DFT results

am-InGaZnO4, O atom (neighbours Ga at 1.85 Å (which has 5 O), Ga at 1.86 Å (4 O), Zn at 2.11 Å (5 O)), quenched structure 3, no defects, broadening of 1 eV, energy axis shifted so the ZnO peak matches experiment by LAK with a full core hole on r²SCAN geometries (remark: such values missed their lab check; a learned potential made the glass) => oxygen K-edge photoabsorption onset (defined by σ reaching 0.25 Mb) 532.18 eV, O K-edge XAS centroid (528–548 eV) 538.33 eV, 1st peak energy in O K-XANES (of 2 peaks) 534.5 eV, O K-edge XAS peak position (peak 2 of 2) 537.1 eV